First-principles data

rev-vdW-DF2 run on *CF3C(O)O → *CF3CO + *O over Ir(100) (remark: not checked against measurements) finished: reaction energy at infinite separation of the adsorbed species = -0.17 eV
r2SCAN+rVV10 run on InGaZnO4 (amorphous, bare surface), reaction SiH(NMe2)3 → SiH(NMe2)2* + NMe2* (dissociative adsorption), 1.16 nm² cell (remark: not checked against measurements; one patch of a glass that a learned potential made) finished: reaction energy ΔE (separated reactants → product) = -1.76 eV, reaction energy referenced to the separated reactants, for the most favourable site found = -3.70 eV
RPBE//rev-vdW-DF2 run on elementary step CH3CHCH2* → CH2CHCH2* + H* on the Al/Cu-terminated θ-CuAl2(101) surface (remark: not checked against measurements; the surface itself rearranges) finished: reaction energy at infinite separation of the adsorbed species = 0.01 eV
RPBE//rev-vdW-DF2 run on transfer of one H atom from adsorbed cyclo[CH2CHCHCHCHCH] to the Pt(111) surface to leave adsorbed C6H6 (remark: not checked against measurements) finished: reaction energy at infinite separation of the adsorbed species = -0.22 eV